First-principles data

Li6LaCeBi4 in C2/m / GGA-PBEsol / formation energy: -0.71 eV/atom
PtAu3 intermetallic in Pmmm, no. 47, (110)-oriented surface, 9.3 Å slab / TM (remark: doubtful: it includes the strain energy of another functional's geometry) / surface energy: 1.42 J/m2
PdSe6I2 in P-1, no. 2, two-dimensional (2D) nanosheet, 1 layer thick / r2SCAN+D3(BJ) / cleavage energy: 0.35 J/m2
niobium molybdenum oxide NbMoO4 in I-4m2, no. 119 / rev-vdW-DF2 / density of states within about 0.2 eV of the Fermi level: 0.276 states/eV per atom
SnGe2Si5 in P1, no. 1, P substitutional on Si (site 4 of 5), on 1 of 30 sublattice sites / HSE / computed widest gap near the Fermi level: 0.661 eV / computed gap between filled and empty levels: 0.000 eV
lead cadmium zinc selenide PbCdZn2Se4 in I-4, no. 82 / GGA-PBEsol (remark: without LO-TO splitting) / highest zone-center phonon frequency: 212 cm-1
NiCu5Al4 intermetallic in Cm, no. 8 / PET-OMat-S (machine-learned potential) / formation energy: -0.22 eV/atom
Y3ScIn4 intermetallic in P4/mmm, no. 123, (110)-oriented surface, 5.1 Å slab / HSE12s / density of states within about 0.2 eV of the Fermi level: 0.975 states/eV per atom